DFT results

rev-vdW-DF2 run on hexafluorobutadiene adsorbed on TiN(111), with a full layer of O in the places of the next N, molecular adsorption, coverage 1.08 nm⁻² (remark: not checked against measurements; an idealized termination) finished: electronic adsorption energy ΔE_ads, exothermic negative = -0.39 eV
HSE06-D3//r²SCAN+rVV10 run on HCHO/Si(100) adsorption system, bare p(2×2) substrate with buckled dimers, molecular adsorption, coverage 0.85 nm⁻² (remark: the same calculation in r2SCAN+rVV10 missed its lab check) finished: electronic adsorption energy ΔE_ads, exothermic negative = -2.58 eV
RPBE-D3//r²SCAN+rVV10 run on Hf(OiPr)4 adsorbed on α-cristobalite SiO2(101) with 2.4 OSiMe3 and 2.4 OH per nm², molecular adsorption, coverage 0.61 nm⁻² (remark: not checked against measurements; one of several forms of this termination; counts from the monomer, though the vapour can be largely dimers) finished: electronic adsorption energy ΔE_ads, exothermic negative = -0.86 eV
r²SCAN+rVV10 run on N₂/Ir(111), clean surface, molecular adsorption, coverage 0.98 nm⁻² (remark: this method missed its lab check) finished: electronic adsorption energy ΔE_ads, exothermic negative = -0.66 eV
r²SCAN+rVV10//rev-vdW-DF2 run on atomic fluorine adsorbed on rhodium (111) with fluorine preadsorbed at 13.9 atoms/nm², surface cell area 1.01 nm² (remark: the same calculation in rev-vdW-DF2 missed its lab check on clean surfaces; the slab's lower magnetic state isn't used) finished: adsorbate binding energy (negative = attractive) = -2.08 eV, coverage-induced change in adsorption energy from the clean surface (positive if weaker) = 1.67 eV
HSE06-D3//r²SCAN+rVV10 run on SiMe3(OH) adsorbed on hydroxylated α-Al2O3(0001), with 15.3 bridging OH per nm², molecular adsorption, coverage 0.73 nm⁻² (remark: not checked against measurements) finished: electronic adsorption energy ΔE_ads, exothermic negative = -1.00 eV
optB88-vdW//rev-vdW-DF2 run on NH3 adsorbed on Mo(110) precovered with 2.7 N(CH3)2 per nm², 1.12 nm² cell (remark: the same calculation in rev-vdW-DF2 missed its lab check on clean surfaces) finished: adsorbate binding energy (negative = attractive) = -0.89 eV, coverage-induced change in adsorption energy from the clean surface (positive if weaker) = 0.23 eV
HSE06-D3//r²SCAN+rVV10 run on SiMe3(OH) adsorbed on hydroxylated anatase TiO2(001), with 4.7 terminal OH per nm², molecular adsorption, coverage 0.78 nm⁻² (remark: not checked against measurements; the real surface's reconstruction is left out) finished: electronic adsorption energy ΔE_ads, exothermic negative = -1.07 eV